First-principles data

* LiCuS2 [Pnnm], (100) surface, 11.7 Å film: MACE-MPA-0 (machine-learned potential) surface energy per unit area 0.2 J m⁻²
* anatase TiO2 [I41/amd], (110) surface, 6.7 Å film: DFT (PBE) (remark: doubtful: it includes the strain energy of another functional's geometry) surface energy per unit area 1.2 J m⁻² [measured: TiO2 (anatase, I41/amd): mean surface energy 0.74 J/m² (anhydrous surface)]
* CaF2-type NiSi2(1 1 0), 3.8 Å film: DFT-LDA (remark: doubtful: it includes the strain energy of another functional's geometry) surface energy per unit area 1.7 J m⁻²
* Pb2SSe(1 1 0) [P4/mmm, No. 123], 12.0 Å film: DFT-LDA (remark: doubtful: it includes the strain energy of another functional's geometry) surface energy per unit area 0.3 J m⁻²
* HfSnO4(0 1 0) [Cmmm, No. 65], 3.4 Å film: DFT (PBE) surface energy per unit area 1.9 J m⁻²
* Ni3Sn-type LaAl3 [P63/mmc], (0001) surface, 9.2 Å film: WC (remark: doubtful: it includes the strain energy of another functional's geometry) surface energy per unit area 1.2 J m⁻²
* W4GaS8(0 0 1) [F-43m, No. 216], 14.7 Å film: DFT (PBEsol) (remark: doubtful: it includes the strain energy of another functional's geometry) surface energy per unit area 0.6 J m⁻²
* Al2AsBi(11-20) [R3m, No. 160], 8.4 Å film: revPBE (remark: doubtful: it includes the strain energy of another functional's geometry) surface energy per unit area 0.3 J m⁻²